Calculated properties

Compound & Method & Valence offset (film less substrate) [eV] & Conduction offset (film less substrate) [eV] \\
\hline
hexagonal AlN(11$\bar{2}$0)/perovskite YScO$_{3}$(110) junction & r2SCAN+rVV10 with HSE06 band edges & 1.07 & 0.415 \\